Calculated properties

## the aqueous cleavage of the Si-O bond of Si(OSiH3)2Cl-OSiH3 (a cluster model of SiO2) by F⁻, 3 further explicit waters, etchant at 1 mol/L, associative path
ωB97M-V/SMD//B3LYP-D4 results
remark: this method missed its lab check; a lower path may exist
zero-point part of the Gibbs energy barrier at 25 °C: -3.6 kJ/mol
thermal enthalpy part of the Gibbs energy barrier at 25 °C: -3.1 kJ/mol
entropic (-TΔS) part of the Gibbs energy barrier at 25 °C: 5.1 kJ/mol